Calculated properties

crystal	system	method	remark	result
reaction Sc(N(CH3)2)* → Sc(CH3NCH2)* + H* on Al/Sc-terminated Al3Sc(111)	-	r²SCAN+rVV10//rev-vdW-DF2	the same calculation in rev-vdW-DF2 missed its lab check	activation barrier from the adsorbed reactant 1.02 eV
fragmentation of adsorbed CH3C(C)CH into CH3CC and CH adspecies on Al-terminated Al3Ti(110)	-	RPBE//rev-vdW-DF2	-	activation barrier from the adsorbed reactant 1.57 eV
reaction cyclo[CH2CH2CH2CHCHCH]* → chd* + H* on Si-terminated tetragonal MoSi2(112)	chd: 1,3-cyclohexadiene	optB88-vdW//rev-vdW-DF2	the same calculation in rev-vdW-DF2 missed its lab check; the barrier may be too low, as DFT didn't follow the whole path	activation barrier from the adsorbed reactant 0.85 eV
reaction HI* → H* + I* on Al/Ni-terminated NiAl(110) precovered with 4.3 I per nm²	A = 0.94 nm²	rev-vdW-DF2	this method missed its lab check on clean surfaces' barriers; the top lies below the separated reactants or products	activation barrier from the adsorbed reactant -0.05 eV; reverse activation barrier from the separately adsorbed products 1.04 eV